DFT results

We ran r2SCAN+rVV10//rev-vdW-DF2 on surface-bound COOH on IrSi (011) in the b < a < c axis setting, Si-terminated (remark: the same calculation in rev-vdW-DF2 missed its lab check) and found that its formation energy (gas-phase references: H₂O, CH₄, H₂) is 0.74 eV.
We ran RPBE//rev-vdW-DF2 on Ru(101̄1) with adsorbed CH₃C(CH)OH (remark: the same calculation in rev-vdW-DF2 missed its lab check) and found that its formation energy (gas-phase references: CH₄, H₂O, H₂) is 3.37 eV.
When nitrogen substituting for oxygen in amorphous InGaZnO₄ (host O site with Ga/Zn/In/In neighbours originally at 1.90/2.13/2.18/2.25 Å, EF at CB minimum, w.r.t. ½N₂ and ½O₂) is calculated with DD-PBE0 (remark: a learned potential made the glass; not checked against measurements, and a related check on crystals missed; one site in one model), the formation energy in charge state +1 is 6.24 eV and the formation energy in charge state -1 is 3.44 eV.
When acac adsorbed on Al/Ni-terminated NiAl(110) precovered with 12.8 Al per nm² (0.94 nm² cell, acac: acetylacetonate) is calculated with optB88-vdW//rev-vdW-DF2 (remark: the same calculation in rev-vdW-DF2 missed its lab check on clean surfaces; the surface itself rearranges), the formation energy (gas-phase references: CH₄, H₂O, H₂) is 2.77 eV and the E_ads − E_ads(clean surface), positive if weaker is -0.93 eV.
When SiI2N(C(CH3)(NCH(CH3)2))(CH(CH3)2) adsorbed on Co/Si-terminated CoSi(100) is calculated with optB88-vdW//rev-vdW-DF2 (remark: the same calculation in rev-vdW-DF2 missed its lab check; some starts fell apart, so it may be short-lived), the formation energy with respect to gaseous CH₄, NH₃, SiH₄, HI and H₂ is 1.89 eV.
When Cu(111) with adsorbed CH₃C(N)NC(CH₂)CO is calculated with optB88-vdW//rev-vdW-DF2 (remark: the same calculation in rev-vdW-DF2 missed its lab check), the ΔE_form (ref. CH₄(g), H₂O(g), NH₃(g), H₂(g)) is 8.05 eV.
We ran RPBE//rev-vdW-DF2 on Mo(111) with adsorbed COH (remark: the same calculation in rev-vdW-DF2 missed its lab check) and found that its formation energy (gas-phase references: CH₄, H₂O, H₂) is 1.82 eV.
We ran r2SCAN+rVV10//rev-vdW-DF2 on CH₃NHC/RhSi(011) (MnP-type, Si-terminated, axes b < a < c) (remark: the same calculation in rev-vdW-DF2 missed its lab check) and found that its formation energy (gas-phase references: CH₄, NH₃, H₂) is 2.88 eV.